Computed values

the gas-phase ion-pair formation e⁻ + LaH(NEtMe)2 → LaH(NEtMe)⁺ (rearranged) + NEtMe⁻ + e⁻ was studied in r2SCAN-D4//ωB97X-D3(BJ) (remark: not checked against measurements), where its 0 K thermochemical limit for the reaction equals 7.77 eV.
Within B2GP-PLYP-D3(BJ)//ωB97X-D3(BJ), neutral loss of NiPr2 on electron ionization of gaseous WF5(NiPr2) (products: WF5⁺ + NiPr2 + 2 e⁻) (remark: not checked against measurements) is found to have a 0 K thermochemical limit for the reaction of 12.33 eV.
Within r2SCAN-D4//ωB97X-D3(BJ), the gas-phase ion-pair formation e⁻ + SbMe2(NHtBu) → SbMe(NHtBu)⁺ + CH3⁻ + e⁻ (remark: not checked against measurements) is found to have a 0 K thermochemical limit for the reaction of 8.67 eV.
the gas-phase dissociative electron attachment e⁻ + ScEt2(NH2) → ScEt2⁻ + NH2 was studied in PBE0-D3(BJ)//ωB97X-D3(BJ) (remark: not checked against measurements), where its 0 K thermochemical limit for the reaction equals 3.64 eV.
Within CCSD(T)//ωB97X-D3(BJ), the MoCl4 + Br⁺ + 2e⁻ channel in the electron ionization of gas-phase MoCl4Br (remark: not checked against measurements; some of this molecule's thresholds have a large triples correction) is found to have a 0 K thermochemical limit for the reaction of 12.94 eV.
Within r2SCAN-D4//ωB97X-D3(BJ), the gas-phase dissociative ionization e⁻ + CoH(iPr-amd) → Co(iPr-amd)⁺ + H + 2 e⁻ (iPr-amd: N,N'-diisopropylacetamidinato) (remark: not checked against measurements) is found to have a 0 K thermochemical limit for the reaction of 8.76 eV.
the gas-phase dissociative ionization e⁻ + W(C2Me2)(CO)5 → W(CO)5 + MeC≡CMe⁺ + 2 e⁻ (C2Me2: 2-butyne) was studied in r2SCAN-D4//ωB97X-D3(BJ) (remark: not checked against measurements), where its 0 K thermochemical limit for the reaction equals 10.34 eV.
Within ωB97M-V//ωB97X-D3(BJ), the gas-phase dissociative electron attachment e⁻ + Co(CO)(NO)(py) → Co(NO)(py)⁻ (rearranged) + CO (py: pyridine) (remark: not checked against measurements; spin-contaminated) is found to have a 0 K thermochemical limit for the reaction of 0.45 eV.
the gas-phase dissociative electron attachment e⁻ + Hf(NMe2)3(OAc) → Hf(NMe2)3⁻ + OAc was studied in r2SCAN-D4//ωB97X-D3(BJ) (remark: not checked against measurements), where its 0 K thermochemical limit for the reaction equals 5.40 eV.
the gas-phase dissociative ionization e⁻ + CrCp(CO)2(NO) → Cr(CO)2(NO)⁺ + Cp + 2 e⁻ was studied in B2GP-PLYP-D3(BJ)//ωB97X-D3(BJ) (remark: not checked against measurements; the double hybrid and the other functionals disagree; a ground state's spin is unsure), where its 0 K thermochemical limit for the reaction equals 13.38 eV.
Within PBE0-D3(BJ)//ωB97X-D3(BJ), the gas-phase dissociative ionization e⁻ + Sc(iPr)Cl2 → Sc(iPr)Cl⁺ + Cl + 2 e⁻ (remark: not checked against measurements) is found to have a 0 K thermochemical limit for the reaction of 11.09 eV.
Within CCSD(T)//ωB97X-D3(BJ), the gas-phase dissociative ionization e⁻ + SeCl(OSiMe3) → SeCl + OSiMe3⁺ (rearranged) + 2 e⁻ (remark: not checked against measurements) is found to have a 0 K thermochemical limit for the reaction of 8.94 eV.
the gas-phase dissociative electron attachment e⁻ + Ti(NHMe)(NMe2)3 → Ti(NHMe)(NMe2)2⁻ + NMe2 was studied in B2GP-PLYP-D3(BJ)//ωB97X-D3(BJ) (remark: not checked against measurements; a ground state's spin is unsure), where its 0 K thermochemical limit for the reaction equals 3.69 eV.
the gas-phase ion-pair formation e⁻ + CoCp(C2H4) → CoCp⁻ + C2H4⁺ + e⁻ was studied in CCSD(T)//ωB97X-D3(BJ) (remark: not checked against measurements; spin-contaminated; a structure keeps a stray imaginary mode), where its 0 K thermochemical limit for the reaction equals 11.51 eV.
the gas-phase ion-pair formation e⁻ + Sc(iPr)Cl2 → ScCl2⁻ + iPr⁺ + e⁻ was studied in PBE0-D3(BJ)//ωB97X-D3(BJ) (remark: not checked against measurements), where its 0 K thermochemical limit for the reaction equals 8.58 eV.
Within PBE0-D3(BJ)//ωB97X-D3(BJ), the gas-phase dissociative electron attachment e⁻ + Mg(OH)(dmap) → Mg(dmap) + OH⁻ (dmap: 1-dimethylamino-2-propoxo) (remark: not checked against measurements) is found to have a 0 K thermochemical limit for the reaction of 3.10 eV.
Within CCSD(T)//ωB97X-D3(BJ), the gas-phase dissociative ionization e⁻ + AcOtBu → OtBu⁺ (rearranged) + CH3CO + 2 e⁻ (parent molecule: tert-butyl acetate) is found to have a 0 K thermochemical limit for the reaction of 10.17 eV.
Within CCSD(T)//ωB97X-D3(BJ), the gas-phase dissociative electron attachment e⁻ + InMe2(dmp) → InMe2⁻ + dmp (dmp: 3-dimethylaminopropyl) (remark: not checked against measurements) is found to have a 0 K thermochemical limit for the reaction of 2.05 eV.
Within B2GP-PLYP-D3(BJ)//ωB97X-D3(BJ), the gas-phase ion-pair formation e⁻ + PMe2(NEtMe) → PMe(NEtMe)⁺ + CH3⁻ + e⁻ (remark: not checked against measurements) is found to have a 0 K thermochemical limit for the reaction of 8.97 eV.
Within CCSD(T)//ωB97X-D3(BJ), the gas-phase dissociative ionization e⁻ + YEt2(NH2) → YEt2 + NH2⁺ + 2 e⁻ (remark: not checked against measurements) is found to have a 0 K thermochemical limit for the reaction of 15.45 eV.
the gas-phase dissociative electron attachment e⁻ + Mg(SiMe3)Cl → MgCl + SiMe3⁻ was studied in PBE0-D3(BJ)//ωB97X-D3(BJ) (remark: not checked against measurements), where its 0 K thermochemical limit for the reaction equals 1.60 eV.
Within r2SCAN-D4//ωB97X-D3(BJ), the gas-phase ion-pair formation e⁻ + MgCpCl → MgCl⁺ + Cp⁻ + e⁻ (remark: not checked against measurements) is found to have a 0 K thermochemical limit for the reaction of 9.54 eV.
Within CCSD(T)//ωB97X-D3(BJ), the dissociative attachment of a free electron to CrOCl4 (gas phase, products CrOCl3⁻ and Cl) (remark: not checked against measurements; some of this molecule's thresholds have a large triples correction) is found to have a 0 K thermochemical limit for the reaction of -3.73 eV.
Within CCSD(T)//ωB97X-D3(BJ), the gas-phase dissociative ionization e⁻ + TiCpBr2 → TiBr2⁺ + Cp + 2 e⁻ (remark: not checked against measurements; some of this molecule's thresholds have a large triples correction) is found to have a 0 K thermochemical limit for the reaction of 12.28 eV.
the gas-phase dissociative ionization e⁻ + BMe2(tBu) → BMe2 + tBu⁺ + 2 e⁻ was studied in ωB97M-V//ωB97X-D3(BJ) (remark: not checked against measurements), where its 0 K thermochemical limit for the reaction equals 10.64 eV.
the gas-phase dissociative ionization e⁻ + SeCl(NiPr2) → SeCl + NiPr2⁺ (rearranged) + 2 e⁻ was studied in PBE0-D3(BJ)//ωB97X-D3(BJ) (remark: not checked against measurements), where its 0 K thermochemical limit for the reaction equals 6.93 eV.
Within CCSD(T)//ωB97X-D3(BJ), the gas-phase reaction Ru(allyl)Cl(CO) + e⁻ → RuCl(CO)⁻ + allyl cation + e⁻ (remark: not checked against measurements; some of this molecule's thresholds have a large triples correction) is found to have a 0 K thermochemical limit for the reaction of 9.05 eV.
Within PBE0-D3(BJ)//ωB97X-D3(BJ), the gas-phase dissociative ionization e⁻ + Hf(CF3)(NMe2)3 → Hf(CF3)(NMe2)2 + NMe2⁺ (rearranged) + 2 e⁻ (remark: not checked against measurements) is found to have a 0 K thermochemical limit for the reaction of 10.09 eV.
Within CCSD(T)//ωB97X-D3(BJ), the gas-phase dissociative electron attachment e⁻ + CF3CHFCF3 → CF3CHFCF2 + F⁻ (parent molecule: 1,1,1,2,3,3,3-heptafluoropropane) (remark: not checked against measurements) is found to have a 0 K thermochemical limit for the reaction of 1.98 eV.
Within PBE0-D3(BJ)//ωB97X-D3(BJ), the gas-phase dissociative electron attachment e⁻ + BMe2(NiPr2) → BMe(NiPr2)⁻ + CH3 (remark: not checked against measurements) is found to have a 0 K thermochemical limit for the reaction of 4.32 eV.
Within B2GP-PLYP-D3(BJ)//ωB97X-D3(BJ), the gas-phase dissociative ionization e⁻ + VCl3(OtBu) → VCl3 + OtBu⁺ (rearranged) + 2 e⁻ (remark: not checked against measurements) is found to have a 0 K thermochemical limit for the reaction of 9.67 eV.
the gas-phase dissociative ionization e⁻ + GeCl3(hfac) → GeCl3⁺ + hfac + 2 e⁻ (hfac: hexafluoroacetylacetonato) was studied in B2GP-PLYP-D3(BJ)//ωB97X-D3(BJ) (remark: not checked against measurements), where its 0 K thermochemical limit for the reaction equals 11.65 eV.